Computed values

revTPSS run on RbNiO6I (P312) (remark: doubtful) finished: hole mass (harmonic mean over directions) = 4.256 m_e
PET-OMAD-S (machine-learned potential) run on cubic Mg4SiGeO8 (F-43m, cubic), +0.75% biaxial strain in the (001) plane finished: volume = 9.9 Å³ per atom